Simulation summary

1. monoclinic ordered Sn0.5Ge0.5Te in Pm: HSE06 theoretical least direct gap 0.25 eV, theoretical band gap with spin-orbit coupling 0.12 eV